* RuSnNi2O6 (P2_1/m): r2SCAN+U+rVV10 average volume per atom 10.5 A^3/atom
* MgRb2Br4 (I4/mmm): AFQMC on cohesion (with the RPA's size correction) cohesive energy from auxiliary-field quantum Monte Carlo 3.18 eV/atom, relative correlation contribution to the cohesive energy 27 %
* RuInNiLaO6 (P4/nmm): r2SCAN+U (remark: the magnetic order is undecided) magnetic moment 0.00 μB/atom
* TiBiO3 (Cc): r2SCAN+U+rVV10 formation energy -2.41 eV/atom
* Al3SrGe2 (R-3m): r²SCAN computed bandgap 0.00 eV
* V2AlO4 (I4_1/amd): r2SCAN+U highest magnetic moment on any atom 1.82 μB, spontaneous magnetization 0.00 T, energy by which FM order is favored over the best competing order -194 meV per magnetic atom
* CuSi2 (Pmma): PET-MAD, harmonic, on a structure that the potential relaxed and DFT didn't frequency of the softest zone-centre optic mode with a machine-learning interatomic potential (negative when imaginary) 16 cm^-1, highest Γ-point phonon frequency without LO-TO splitting (machine-learning potential) 516 cm^-1, minimum phonon frequency over cell-doubling q-points with a machine-learned interatomic potential (negative values denote imaginary frequencies) -57 cm^-1, wavenumber of the largest imaginary mode from a machine-learned force field (written as negative, 0 if absent) -57 cm^-1, maximum phonon frequency (machine-learning potential) 516 cm^-1
* MnNbSi (Pnma): r²SCAN shear modulus G 122 GPa, elastic modulus 301 GPa
* ThCr2Si2-type Pd2BaAs2 (I4/mmm): r²SCAN crystal density 7.80 g/cm3, energy above the lowest-energy combination of other phases 25 meV per atom, cohesive energy 4.02 eV/atom, density of states at the Fermi energy 0.42 per eV per atom
* In8FeMn3Cu4O20 (Pmm2): r²SCAN canting angle from collinear alignment of the spin spiral's closest spins that rotate relative to each other 81 deg
* V3Cu2O6 (P-1): r2SCAN+U average volume per atom 12.1 A^3/atom
* YBiIrO5 (C2/m): r2SCAN+rVV10 formation energy -1.97 eV/atom
* CdNaP (P6_3/mmc): r²SCAN shear modulus G 21 GPa, elastic modulus 52 GPa
* Al2Se5 (C2): the learned potential PET-MAD, at its own relaxed structure and not DFT's mean atomic volume of the MLFF-optimized structure 23.58 A^3/atom, formation energy ΔEf with structures relaxed and evaluated by a machine-learned interatomic potential -0.629 eV/atom, formation energy with respect to competing phases, with relaxations and energies from the same ML interatomic potential 95 meV per atom
* Ti2In3N5 (P1): r²SCAN crystal density 6.07 g/cm3, energy above the lowest-energy combination of other phases 66 meV per atom, cohesive energy 4.84 eV/atom, density of states at the Fermi energy 0.11 per eV per atom
* Ta2In2O5 (P2_1/c), spin-unpolarized: r²SCAN formation energy -2.29 eV/atom
* AlBe2LiO4 (R-3m): r²SCAN magnetic moment 0.00 μB/atom
* Sn2W3 (P4/mmm): r²SCAN magnetic moment 0.00 μB/atom
* Y3BaSi2 (P-1): r²SCAN average volume per atom 31.5 A^3/atom
* Sn2ZnV2 (Pcc2): r²SCAN crystal density 7.35 g/cm3, energy above the lowest-energy combination of other phases 70 meV per atom, cohesive energy 3.51 eV/atom, density of states at the Fermi energy 0.47 per eV per atom
* PdZr3Hf (I4mm): r²SCAN magnetic moment 0.00 μB/atom
* TiNb3B8 (P6/mmm), (20-21) surface: r²SCAN specific surface energy 2.14 J m⁻²
* FeMnSi (Pnma): r²SCAN magnetic moment 1.68 μB/atom
* TaSi (P2/c): r²SCAN magnetic moment 0.00 μB/atom